Calculated properties

A neutral Sb-on-Nb antisite defect (11-fold site) in Nb5Ge2Sb (I4/mcm) (32-atom cell, from the pure elements) was studied in GGA-PBEsol (remark: doubtful: it relaxed to a cell whose proportions differ from the given one's by over 8%), where its formation energy equals 2.23 eV.
Within GGA-PBEsol, Sr2TiRuO6 (Fm-3m) (remark: doubtful) is found to have a density of states within about 0.4 eV of the Fermi level of 0.301 states/eV per atom.
MgPbSnSe3 (P3m1) was studied in SevenNet-0 (machine-learned potential), where its formation energy equals -0.72 eV per atom.
a (11-20)-oriented RbLiGeF6 surface (P312) (10.4 Å film) was studied in HISS+SOC, where its calculated smallest direct gap equals 6.633 eV.
Within optB88-vdW, Sb substituting for W in Ta2WN3 (P3) (1 in 6) is found to have a density of states within about 0.4 eV of the Fermi level of 0.311 states/eV per atom.
Se replacing N in Yb2CN2O2 (P-3m1) (1 in 8) was studied in HSE06 hybrid DFT (remark: doubtful: it includes the strain energy of another functional's geometry), where its substitution energy equals 0.58 eV.
C replacing H (9-fold site) in plutonium(III) hydride (P63/mmc) (16.7% C) was studied in HSE06 hybrid DFT (remark: not the ground state), where its density of states within about 0.4 eV of the Fermi level equals 0.149 states/eV per atom, its spin polarisation near the Fermi level equals 71.20 %, its net spin moment of the cell equals 9.032 μB and its largest spin moment on one atom equals 3.948 μB.
Within HSE06 hybrid DFT, Ge2Si13As (P1) (middle pair) (remark: doubtful: it includes the strain energy of another functional's geometry) is found to have an interaction energy of the pair (negative for attraction) of 0.001 eV.
A (001) slab of hafnium titanium oxide Hf2TiO6 (P42/mnm) (9.4 Å film) was studied in GW (G₀W₀@r2SCAN), where its calculated smallest direct gap equals 5.304 eV.
Ni2AuAg3Pd6In3 (Cm) was studied in MACE-MPA-0 (machine-learned potential), where its highest zone-centre vibration of the computed cell equals 196.5 cm⁻¹ and its energy of mixing from AuAgPd2In and NiAgPd2In in the R3m structure equals 8.192 meV/atom.
Li substituting for Na in NaBiF6 (R-3) (1 in 4) was studied in GGA-PBEsol, where its substitution energy equals 0.06 eV.
Within r2SCAN meta-GGA, a neutral vacant Co site in cerium cobalt phosphide CeCo2P2 (I4/mmm) (25-atom cell, from the pure elements) (remark: doubtful: it includes the strain energy of another functional's geometry) is found to have a formation energy of 0.86 eV.
a (11-20)-oriented CdAl4Sb4S surface (R3m) (6.5 Å film) was studied in WC, where its electron affinity equals 4.58 eV.
TiW2Mo4Al intermetallic (R-3m) was studied in GGA-PBEsol, where its density of states within about 0.4 eV of the Fermi level equals 0.782 states/eV per atom.
Within PET-OMAD-S (machine-learned potential), Au2CuSn3 intermetallic (Cmcm) is found to have a formation energy of -0.14 eV per atom.
Within HSEsol, the (101) surface of SrMnSb2 (P4/nmm) (12.2 Å film) (remark: not the ground state) is found to have a net magnetic moment of 1.09 μB per atom.
the potassium gadolinium telluride KGdTe2 (R-3m) was studied in GGA-PBEsol, where its calculated widest gap near the Fermi level equals 0.716 eV and its calculated gap between filled and empty levels equals 0.716 eV.
Co substituting for Cu in MoCuAl4 (P4/mmm) (1 in 4) was studied in HISS, where its density of states within about 0.4 eV of the Fermi level equals 0.394 states/eV per atom.
Within HSE06 hybrid DFT, a (110)-oriented slab of NbPd2 intermetallic (about 9 Å thick, with Ti for the outermost Nb) is found to have a density of states within about 0.2 eV of the Fermi level of 0.418 states/eV per atom.
A (101) slab of NiCu4Al5 intermetallic (P4/mmm) (5.8 Å film) was studied in r2SCAN meta-GGA (remark: doubtful), where its density of states within about 0.2 eV of the Fermi level equals 0.406 states/eV per atom.
A neutral vacant Cd site (site 4 of 4) in magnesium cadmium mercury sulfide MgCd4Hg3S8 (P3m1) (48-atom cell) was studied in GAM (remark: doubtful: the moment doesn't fit the electron count, so bands are partly filled on this k-mesh), where its net spin moment of the cell equals 1.514 μB and its largest spin moment on one atom equals 0.265 μB.
Within DSH, ilmenite cadmium metastannate is found to have a calculated widest gap near the Fermi level of 3.839 eV and a calculated gap between filled and empty levels of 3.839 eV. As measured, CdSnO3 (R-3) has a band gap of 3.07 eV (ilmenite).
H replacing O in scheelite-type strontium molybdate(VI) (I41/a) (6.25% H) was studied in r2SCAN+D3(BJ)-ATM (remark: doubtful: differences from other cells or methods may come from unequal k-meshes, smearings or other settings), where its largest spin moment on one atom equals 0.448 μB.
Mg2CdS2Se (Cmc21) was studied in HSE06 hybrid DFT, where its volume equals 24.6 Å³ per atom.